[DFT-PBEsol] ZnCu₂GeTe₄ (Ama2): cell volume per atom = 26.8 Å³ per atom
[BEEF-vdW] Cu₃AsSe₄ (P4̄3m): DOS near E_F (about ±0.2 eV) = 0.518 states/eV per atom
[DFT (LDA)] Hf2InP (P63/mmc): DOS near E_F (about ±0.2 eV) = 0.303 states/eV per atom
[SG4] ordered Cd₀.₇₅Zn₀.₂₅S (C2/m) (remark: doubtful: it includes the strain energy of another functional's geometry): ΔH_f = -0.48 eV atom⁻¹
[PBEsol+D3(BJ)] Zn2AlNSe2 (Cmc21): average electron effective mass = 0.15 m₀
[DFT-r2SCAN] In₄CuNi₂ (R3̄m), in the Ni₂CuSn₄ lattice: elastic constant C33 = 109.4 GPa, elastic constant C44 = 38.20 GPa, Poisson's ratio (Voigt–Reuss–Hill average) = 0.376, longitudinal sound velocity v_l (polycrystalline) = 3.885 km s⁻¹, aggregate shear-wave velocity V_S = 1.734 km s⁻¹, θ_D from the mean sound velocity = 219.7 K
[DFT-HSE06] PdPt₃Hf₄ (Pm): DOS near E_F (about ±0.2 eV) = 0.441 states/eV per atom
[HSE06+D3] C₅H₅ClIN (P2₁/m): smallest first-neighbour distance of nitrogen = 1.047 Å, longest N–neighbour distance in the first coordination sphere = 1.047 Å
[MACE-MPA-0 (machine-learned potential)] Ni₃Co₃Fe (Cm): ΔH_f = -0.01 eV atom⁻¹
[r2SCAN+D3(BJ)] V₂ZrMoSe₈ (P2/m), pressurized to 1 GPa: lattice parameter a = 6.032 Å, unit-cell parameter b = 3.482 Å, c-axis length = 11.98 Å, density ρ = 6.078 g/cm³, average nearest-neighbor distance = 2.542 Å, mean bond length between the Mo site and its 6 nearest neighbours = 2.572 Å
[r2SCAN+SOC] Ag4InBi (F-43m): cell volume per atom = 21.0 Å³ per atom
[DFT-r2SCAN] In₄YLaCa₂Si₄ (C2/m): mean bond length between the In site and its 3 nearest neighbours = 2.619 Å
[PET-OMat-S (machine-learned potential)] Na₂CsSb (R3̄m): wavenumber of the lowest-lying optical phonon at the Brillouin zone centre (negative if imaginary) = 28.13 cm⁻¹
[r2SCAN+SOC] La₄SbS₇ (P4̄m2): DOS near E_F (about ±0.4 eV) = 0.202 states/eV per atom
[DFT-HSE06] ZnLuPO (R3̄m), under uniaxial strain of -1.2% in the [0001] direction: cell volume per atom = 15.9 Å³ per atom
[SevenNet-0 (machine-learned potential)] BaAgPSe4 (I-4): cell volume per atom = 33.2 Å³ per atom